{"compound": "gaseous SiH(OMe)", "system": "name: hydrido(methoxo)silicon", "method": "r2SCAN-D4//ωB97X-D3(BJ)", "remark": "not checked against measurements", "vertical ionisation energy (VIE) [eV]": 8.73, "ionization energy (adiabatic) [eV]": 8.17, "VEA [eV]": 0.41, "adiabatic electron affinity Eea [eV]": 0.60, "anion VDE [eV]": 0.74}
{"compound": "gaseous HCS", "system": "name: thioformyl radical", "method": "r2SCAN-D4//ωB97X-D3(BJ)", "remark": "not checked against measurements", "vertical ionisation energy (VIE) [eV]": 8.61, "VEA [eV]": 0.34, "adiabatic electron affinity Eea [eV]": 0.72, "anion VDE [eV]": 1.12}
{"compound": "gaseous Si(vinyl)2", "system": "name: divinylsilicon", "method": "CCSD(T)//ωB97X-D3(BJ)", "remark": "not checked against measurements", "vertical ionisation energy (VIE) [eV]": 8.28, "ionization energy (adiabatic) [eV]": 7.78, "VEA [eV]": 0.76, "adiabatic electron affinity Eea [eV]": 0.97, "anion VDE [eV]": 0.95}
{"compound": "gaseous CaO", "system": "name: calcium monoxide", "method": "PBE0-D3(BJ)//ωB97X-D3(BJ)", "remark": "not checked against measurements", "vertical ionisation energy (VIE) [eV]": 6.82, "ionization energy (adiabatic) [eV]": 6.62, "VEA [eV]": 0.84, "adiabatic electron affinity Eea [eV]": 0.90, "anion VDE [eV]": 0.95}
{"compound": "gaseous ZrF3(NMe2)", "system": "name: (dimethylamido)trifluorozirconium", "method": "ωB97M-V//ωB97X-D3(BJ)", "remark": "not checked against measurements", "vertical ionisation energy (VIE) [eV]": 9.12, "ionization energy (adiabatic) [eV]": 8.45, "adiabatic electron affinity Eea [eV]": 0.23, "anion VDE [eV]": 1.47}
{"compound": "gaseous IrS2", "system": "name: iridium disulfide", "method": "PBE0-D3(BJ)//ωB97X-D3(BJ)", "remark": "not checked against measurements", "vertical ionisation energy (VIE) [eV]": 9.01, "adiabatic electron affinity Eea [eV]": 2.99, "anion VDE [eV]": 3.11}
{"compound": "gaseous AsO(OH)", "system": "name: hydroxooxoarsenic", "method": "r2SCAN-D4//ωB97X-D3(BJ)", "remark": "not checked against measurements", "vertical ionisation energy (VIE) [eV]": 10.65, "ionization energy (adiabatic) [eV]": 10.43, "VEA [eV]": 0.67, "adiabatic electron affinity Eea [eV]": 0.99, "anion VDE [eV]": 1.12}
{"compound": "gaseous Hf(NH2)2", "system": "name: diamidohafnium", "method": "PBE0-D3(BJ)//ωB97X-D3(BJ)", "remark": "not checked against measurements; the spin-orbit correction may lower a closed shell slightly too much", "vertical ionisation energy (VIE) [eV]": 6.40, "ionization energy (adiabatic) [eV]": 6.10}
{"compound": "gaseous Hf(OMe)4(AsH3)", "system": "name: (arsine)tetramethoxohafnium", "method": "PBE0-D3(BJ)//ωB97X-D3(BJ)", "remark": "not checked against measurements", "vertical ionisation energy (VIE) [eV]": 8.72, "adiabatic ionisation energy to the rearranged cation [eV]": 7.22, "AEA with rearrangement upon electron attachment [eV]": 0.14, "vertical detachment energy of the isomerized anion [eV]": 2.62}
{"compound": "gaseous AlCl2", "system": "name: aluminium dichloride", "method": "CCSD(T)//ωB97X-D3(BJ)", "remark": "not checked against measurements", "vertical ionisation energy (VIE) [eV]": 8.79, "VEA [eV]": 1.87, "adiabatic electron affinity Eea [eV]": 2.35, "anion VDE [eV]": 2.88}
{"compound": "gaseous SiEt2", "system": "name: diethylsilicon", "method": "CCSD(T)//ωB97X-D3(BJ)", "remark": "not checked against measurements", "vertical ionisation energy (VIE) [eV]": 8.08, "ionization energy (adiabatic) [eV]": 7.64, "VEA [eV]": 0.41, "anion VDE [eV]": 0.61}
{"compound": "gaseous AsCl2(NCO)", "system": "name: dichloro(isocyanato)arsine", "method": "B2GP-PLYP-D3(BJ)//ωB97X-D3(BJ)", "remark": "not checked against measurements", "vertical ionisation energy (VIE) [eV]": 10.98, "ionization energy (adiabatic) [eV]": 10.19, "VEA [eV]": 0.05, "adiabatic electron affinity Eea [eV]": 1.87, "anion VDE [eV]": 3.74}